{"compound": "NiSn3", "space_group": "P63/m", "system": "(10-10) surface, 12.2 Å film", "method": "r²SCAN", "calculated band gap [eV]": 0.00}
{"compound": "CsPtF₆", "system": "(112̄0) slab, around 8 Å in thickness, indices relative to the ordered structure's axes, outermost F exchanged for Cl", "method": "LDA", "calculated band gap [eV]": 0.00}
{"compound": "ordered MgZn₁.₅Cd₀.₅Hf", "space_group": "Fmmm, no. 69", "method": "HSE06", "calculated band gap [eV]": 0.00}
{"compound": "Li3SbO4", "space_group": "P2/c", "system": "(010) surface, 12.2 Å film", "method": "HSE06", "calculated band gap [eV]": 3.60}